According to DFT (PBE), Cu$_2$SiTe$_3$ [Cc] has a density of 5.57 g/cm³, an energy above competing phases of 17 meV/atom and a cohesive energy of 3.21 eV/atom. Experiment gives Cu2SiTe3 (cubic) a density of 5.47 g/cm³ (possibly tetragonal). At the r2SCAN+U level, Mn$_2$VO$_3$(PO$_4$) [Cm] shows a magnetic moment of 0.91 μB/atom. At the DFT (PBE) level, NiAs-type CrTe shows a largest atomic moment of 3.65 μB, a magnetisation of 0.97 T, a size of the spin polarisation at Fermi level of 39 % and a lead of parallel spins over the best other order of 18 meV per magnetic atom. Experiment gives it an ordered moment of 2.45 μB (NiAs type, for Cr) and a saturation magnetisation of 0.31 T (NiAs type, 293 K). At the r2SCAN+rVV10 level, sodium copper gold oxide (Na$_5$Cu$_3$Au$_2$O$_{10}$) [C2/m] shows a calculated band gap of 0.86 eV. At the r2SCAN+U level, K2CuCrF6 [Fm-3m] shows a volume of 13.6 Å³/atom. At the r2SCAN meta-GGA level, BaGeO$_2$ [C2/c] shows a calculated least direct gap of 2.72 eV. At the r2SCAN+rVV10 level, Hg$_3$SCl$_2$ [P$\bar{1}$] shows a magnetic moment of 0.00 μB/atom. According to r2SCAN+U, quasi-harmonic to first order, K2Fe4O7 [P-31m] has a mean linear thermal expansion at 300 K by r2SCAN+U of 9.2 10⁻⁶/K, a mean linear thermal expansion from 300 to 1000 K by r2SCAN+U of 10.6 10⁻⁶/K and a mean Grüneisen parameter at 300 K by r2SCAN+U of 1.27. At the r2SCAN with independent particles and G0W0's gap, at long wavelengths level, BaSrAsI [R3m] (gap: G0W0, wavelength: 450, thickness: 500) shows a long-wave refractive index by independent particles of 2.25 and a long-wave birefringence by independent particles of 0.013. According to r2SCAN meta-GGA, double perovskite barium erbium niobate has a volume of 14.9 Å³/atom. At the r2SCAN meta-GGA level, barium manganese silicide (BaMn$_2$Si$_2$) [I4/mmm] shows a largest atomic moment of 3.83 μB, a magnetisation of 0.00 T, a size of the spin polarisation at Fermi level of 0.0 % and a lead of parallel spins over the best other order of -155 meV per magnetic atom. According to HSE06 hybrid DFT, sodium boride (Na$_2$B$_3$) [I4/mmm] has a calculated least direct gap of 1.79 eV. At the DFT (PBE) level, thulium iron nickel boride (TmFeNi$_3$B$_4$) [Pmm2] shows a bulk modulus of 218 GPa. According to r2SCAN meta-GGA, CaPt$_3$Be$_2$ intermetallic [P6/mmm] has a magnetic moment of 0.00 μB/atom. At the DFT (PBE) level, CeTa2Si2N [P4/mmm] shows a volume of 16.7 Å³/atom. At the HSEsol level, K2PdBr5 [P4/mmm] shows a calculated least direct gap of 1.12 eV, a density of 3.65 g/cm³ and an energy above competing phases of 26 meV/atom. According to r2SCAN meta-GGA, YAsSe [P4/nmm] has a magnetic moment of 0.00 μB/atom. At the r2SCAN+U level, ScInF6 [R-3] shows a density of 3.73 g/cm³. At the r2SCAN+U level, cobalt manganese oxide (CoMn$_2$O$_4$) [I4$_1$/amd] shows a calculated least direct gap of 1.43 eV. At the r2SCAN meta-GGA level, Co$_3$Rh$_4$Cd intermetallic [P4/mmm] shows a largest atomic moment of 2.43 μB, a magnetisation of 1.11 T, a size of the spin polarisation at Fermi level of 72 % and a lead of parallel spins over the best other order of 213 meV per magnetic atom. At the DFT (PBE) level, magnesium palladium fluoride (MgPdF$_6$) [R$\bar{3}$] shows a formation energy of -2.12 eV/atom. At the HSEsol level, silver magnesium indium telluride (AgMg$_2$InTe$_4$) [I$\bar{4}$] shows a magnetic moment of 0.00 μB/atom. At the r2SCAN+rVV10 level, CsSrTeCl [P4/nmm] shows a density of 4.16 g/cm³, an energy above competing phases of 55 meV/atom and a cohesive energy of 3.77 eV/atom. At the HSE06+D3 level, HfSnSe$_2$S [Pmn2$_1$] shows a calculated least direct gap of 1.23 eV, a density of 6.64 g/cm³ and an energy above competing phases of 27 meV/atom. According to r2SCAN+rVV10, OsCl5 [C2/m] has a formation energy of -0.68 eV/atom. According to r2SCAN meta-GGA, NaHF(BF$_4$) [Pc] has a density of 2.40 g/cm³, an energy above competing phases of 20 meV/atom and a cohesive energy of 4.53 eV/atom. According to DFT (PBE), CsIF6 [R-3] has a formation energy of -1.96 eV/atom. According to r2SCAN meta-GGA, cesium scandium molybdenum oxide (CsScMo$_2$O$_8$) [P$\bar{3}$m1] has a bulk modulus of 29 GPa. At the r2SCAN meta-GGA level, iron cobalt boride (FeCoB) [Ima2] shows a magnetic moment of 1.24 μB/atom. According to DFT (PBE), titanium manganese osmium silicide (TiMnOsSi) [F$\bar{4}$3m] has a volume of 13.0 Å³/atom. At the r2SCAN+rVV10 level, Ni$_2$SiS$_4$ [P4/nmm] shows a formation energy of -0.42 eV/atom. According to r2SCAN+rVV10, rubidium tin bromide (RbSnBr$_3$) [R3c] has a formation energy of -1.30 eV/atom.